According to PBEsol0, NaAuCl2 in P3m1 has a calculated Eg of 2.2 eV.